## I41/amd YPO4(100) on Pnma SrGd2O4(100)
r²SCAN+rVV10 results
W_sep: 0.970 J/m²
d_min (film–substrate): 2.25 angstrom
interface dipole barrier: 2.22 eV

## cubic Fe₄N (110) grown on rhombohedral LaAlO₃ (11-20), lattice match 3
r²SCAN+rVV10 results
remark: this method failed a lab check: work of separation
W_sep: 2.22 J/m²

## hexagonal Co (10-11) grown on hexagonal AlN (10-10)
r²SCAN+rVV10 results
remark: this method failed a lab check: work of separation
W_sep: 2.54 J/m²

## P42/mnm TaO2(100) on P42/mnm MoO2(101)
r²SCAN+rVV10 results
W_sep: 3.44 J/m²
d_min (film–substrate): 1.97 angstrom

## Ni (001) on a TaN-terminated ε-TaN-type TaN (11−21) substrate
r²SCAN+rVV10 results
W_sep: 3.57 J/m²
work of adhesion (lesser of the work of separation and twice the metal surface energy): 3.57 J/m²
contact angle: 77.1 degrees
interface distance d_int: 1.82 angstrom

## rhombohedral Ga₂O₃ (01-12) grown on rhombohedral TeO₃ (01-12), lattice match 2
r²SCAN+rVV10 results
W_sep: 2.36 J/m²
d_min (film–substrate): 1.88 angstrom
interface dipole barrier: -2.19 eV

## tetragonal IrO₂ (101) grown on orthorhombic AlInN₂ (110) [wurtzite (10-10)]
r²SCAN+rVV10 results
remark: this method failed a lab check: work of separation
W_sep: 1.63 J/m²

## hexagonal Ti (0001) grown on hexagonal La (0001)
r²SCAN+rVV10 results
W_sep: 2.72 J/m²
d_min (film–substrate): 2.97 angstrom
ΔΦ (Ti relative to La): 1.43 eV

## orthorhombic PtSi (100) grown on orthorhombic CuSbS₂ (001)
r²SCAN+rVV10 results
remark: this method failed a lab check: work of separation
W_sep: 1.74 J/m²

## Fm-3m NaCl(110) on P3121 BeF2(01-11), fit 2
r²SCAN+rVV10 results
W_sep: 0.602 J/m²
d_min (film–substrate): 2.06 angstrom
interface dipole barrier: -1.73 eV

## hexagonal PbI₂ (0001) [4H polytype] grown on rhombohedral Al₂O₃ (01-12), lattice match 2
r²SCAN+rVV10 results
W_sep: 0.265 J/m²
d_min (film–substrate): 3.24 angstrom
interface dipole barrier: -0.129 eV

## orthorhombic ScGe (111) grown on hexagonal BN (0001)
r²SCAN+rVV10 results
remark: this method failed a lab check: work of separation
W_sep: 0.310 J/m²